Simulation summary

rutile germanium dioxide (space group No. 136), V_O-As_Ge, charge -1, atom: Ge with 5 O at 1.91 to 1.96 Å, 1.8 Å from the defect | r²SCAN (remark: the vacancy's electrons may be shared out unevenly) | Bader charge of Ge (ground state): 1.98 e | change in the Bader charge of Ge (from the perfect crystal): -0.60 e
p(2×2) asymmetric-dimer reconstruction of clean Ge(100), surface Ge atom (bonded to 3 Ge, and to Ge of the adsorbate; 0.4 Å below the adsorbate-free surface's top heavy atom) beside reacted GeCl4 (split into Cl2Ge (on Ge) and 2 × Cl (on Ge)), coverage 0.78 per nm² | r2SCAN on r2SCAN+rVV10 geometries (remark: other products may be lower) | Bader charge of Ge (ground state): -0.05 e | Bader charge of Ge (with the core hole, counting its charge): -0.39 e
hexagonal lanthanum oxide, Ge_La, charge -3, atom: Ge with 2 O at 2.00 to 2.09 Å and 2 La at 3.15 to 3.24 Å, part of the defect | r²SCAN | Bader charge of Ge (ground state): 0.23 e
trimolybdenum silicide (space group No. 223), Ge diffusion via vacancies, on Mo's site, paired with a vacancy of Mo | r²SCAN | Bader charge of Ge (in the lowest state): -0.13 e | magnetic moment of Ge (in the lowest state): 0 μB | relaxation volume (in the lowest state): -4.8 Å³ | shortest Ge-Mo distance (in the lowest state): 2.65 Å | shortest Ge-Si distance (in the lowest state): 2.66 Å
bare Si0.5Ge0.5(100), with buckled dimers (p(2×2)), surface Ge atom (bonded to 2 Si and Ge, and to S of the adsorbate; 0.5 Å below the adsorbate-free surface's top heavy atom) beside reacted SF6 (split into F3S (on Ge), F (on Ge) and 2 × F (on Si)), coverage 0.82 per nm² | r2SCAN on r2SCAN+rVV10 geometries (remark: one random arrangement of the alloy; other products may be lower) | Bader charge of Ge (ground state): 0.09 e | Bader charge of Ge (with the core hole, counting its charge): -0.37 e
gallium nitride, Mg_Ga-Ge_Ga, charge 0, atom: Ge with 4 N at 1.84 to 1.90 Å, part of the defect | r²SCAN | Bader charge of Ge (ground state): 2.02 e
Ge atom inserted into amorphous Ru80P20, relaxed from the largest voids, mean over sites | r²SCAN (remark: a learned potential made the glass) | Bader charge of Ge (at the easiest hop's saddle): 0.34 e | Bader volume of Ge (at the easiest hop's saddle): 12.5 Å³ | magnetic moment of Ge (at the easiest hop's saddle): 0 μB | distance from Ge to its nearest atom (at the easiest hop's saddle): 2.34 Å
niobium diboride (space group No. 191), Ge diffusion via vacancies, on Nb's site, paired with a vacancy of Nb | r²SCAN | Bader charge of Ge (at the transition state): 0.48 e | magnetic moment of Ge (at the transition state): 0 μB | relaxation volume (at the transition state): 3.9 Å³ | shortest Ge-B distance (at the transition state): 2.19 Å | shortest Ge-Nb distance (at the transition state): 2.47 Å